According to DFT-r2SCAN, orthorhombic Mg2Ni3Ge2 (magnesium nickel germanide) (Pmma) has a reflectivity (450 nm) of 44 %, a reflectivity (550 nm) of 53 %, a reflectivity (633 nm) of 58 % and a reflectivity (650 nm) of 59 %.

At the DFT-r2SCAN level, monoclinic intermetallic Sr2AuSn (P21/m) shows an interband part of Im ε(ω) at a photon energy of 3 eV of 6.5 and an interband part of Im ε(ω) at a photon energy of 5 eV of 5.2.

At the DFT-HSE06 level, monoclinic ZnAl2VO6 (zinc aluminum vanadium oxide) (C2/c) shows a theoretical band-gap energy of 2.9 eV.

At the r2SCAN+U level, ZnFeO(BO3) (Pmc21) shows a shear modulus G of 68.0 GPa, a Young's modulus of 180 GPa, a Poisson's ratio ν of 0.32, a calculated density of 4.79 g/cm^3, an incompressibility K of 167 GPa and a universal anisotropy index A^U of 0.61.

At the DFT-r2SCAN level, tetragonal intermetallic RhIrCu (P4/nmm) shows a real permittivity ε′ at 633 nm of -25 and an optical dielectric constant (imaginary part, 633 nm) of 32.

According to DFT-r2SCAN, tetragonal SrTcMnP2 (strontium technetium manganese phosphide) (I-4m2) has a volume-normalized absorption cross section of a small nanosphere in water (400–700 nm) of 19 μm²/μm³ and a volume-normalized absorption cross section of a small nanosphere in water (700–1350 nm) of 6.6 μm²/μm³.

According to DFT-r2SCAN, YPd7Sn2 (I4/mmm) has a shortest Pd–Sn distance of 2.66 Å and a shortest Y–Pd distance of 2.90 Å.

According to r2SCAN+rVV10, orthorhombic intermetallic Cs3InBi2 (Ibam) has an electron effective mass m* of 0.15 m_e.